Formula, System, Theory, Remark, Result
elementary step CH2CH(CH)O* + O* → CH2CH(C)O* + OH* on Mo(111), -, harmonic transition-state theory on RPBE//rev-vdW-DF2, -, "log10 of the forward reaction rate per site in s⁻¹ at unit coverages and 200 °C 3.5; log10 of the forward reaction rate per site in s⁻¹ at unit coverages and 300 °C 5.2; log10 of the forward reaction rate per site in s⁻¹ at unit coverages and 400 °C 6.4; lg(k_rev/s⁻¹) at 300 °C, site-normalised, unit coverages 3.1"
Langmuir–Hinshelwood step Al(CH3)2* + RuOF4* → Al(CH3)2F* + RuOF3* on Ru(0001), -, harmonic transition-state theory on r²SCAN+rVV10//rev-vdW-DF2, "the same calculation in rev-vdW-DF2 missed its lab check on barriers; no saddle, as the path falls straight to the products; a reactant or product has no intact minimum; further bonds break past the saddle", log10 of the forward reaction rate per site in s⁻¹ at unit coverages and 200 °C 12.7; log10 of the forward reaction rate per site in s⁻¹ at unit coverages and 300 °C 12.7; log10 of the forward reaction rate per site in s⁻¹ at unit coverages and 400 °C 12.6
Ir(211)-mediated conversion of Ir(acac)(CO)* to Ir(CO)* and acac*, acac: acetylacetonate, harmonic transition-state theory on r²SCAN+rVV10//rev-vdW-DF2, "the same calculation in rev-vdW-DF2 missed its lab check on barriers; the barrier may be too low, as DFT didn't follow the whole path", "log10 k_fwd (s⁻¹) at 200 °C 9.4; log10 k_fwd (s⁻¹) at 300 °C 10.3; log10 k_fwd (s⁻¹) at 400 °C 10.9; lg(k_rev/s⁻¹) at 300 °C, site-normalised, unit coverages 5.8"
elementary step CHCHCHCHCHCHO* + O* → CHCHCHCHCHCO* + OH* on Rh(111), -, harmonic transition-state theory on optB88-vdW//rev-vdW-DF2, the same calculation in rev-vdW-DF2 missed its lab check on barriers, "log10 of the forward reaction rate per site in s⁻¹ at unit coverages and 200 °C -1.2; log10 of the forward reaction rate per site in s⁻¹ at unit coverages and 300 °C 1.3; log10 of the forward reaction rate per site in s⁻¹ at unit coverages and 400 °C 3.1; lg(k_rev/s⁻¹) at 300 °C, site-normalised, unit coverages 0.6"